zinc-blende BP [F-43m], Ga on B's site, neutral; GGA-PBEsol; isotropic on-site force constant of Ga 19.1 eV/Å²
4H-SiC, Ga_{C} defect, polytype: 4H, site: C (hexagonal), charge: -1 e; HSE; smallest eigenvalue of the on-site force-constant matrix of Ga 24.9 eV/Å²; intermediate principal on-site spring constant k_mid of gallium 26.2 eV/Å²; largest eigenvalue of the on-site force-constant matrix of Ga 26.2 eV/Å²
bromellite (BeO), Ga_{Be} defect, in the q = +1 charge state; HSE; smallest eigenvalue of the on-site force-constant matrix of Ga 27.4 eV/Å²; intermediate principal on-site spring constant k_mid of gallium 31.2 eV/Å²; largest eigenvalue of the on-site force-constant matrix of Ga 31.2 eV/Å²